Crystal, System, Method, Remark, Result
Si, "substitutional S atom paired with a substitutional N atom (S_Si–N_Si), minimum-energy configuration at every charge state", HSE06, -, "lowest eigenvalue of the elastic dipole tensor in charge state +1, with the Fermi level at the VBM (positive for lattice expansion) -21.4 eV; median eigenvalue of P_ij for q = +1 and E_F = E_v (positive = lattice expansion) -21.4 eV; largest principal elastic dipole component, q = +1, Fermi level referenced to and set at the VBM (positive sign for lattice dilation) 4.4 eV"
2H-MoS2, "Re incorporated on the Mo sublattice (Re_Mo), 2H structure, lattice parameters fixed at measured values, net charge +1", r2SCAN, "such values missed their lab check, which had only other elements", "ΔE_B(S 2p) relative to the perfect crystal (initial state, mean of 6 atoms 2.4 Å from the defect centre) 0.70 eV; ΔE_B(Mo 3d) relative to the perfect crystal (initial state, mean of 6 atoms 3.2 Å from the defect centre) 0.48 eV; ΔE_B(S 2p) relative to the perfect crystal (initial state, mean of 3 atoms 4.0 Å from the defect centre) 0.39 eV"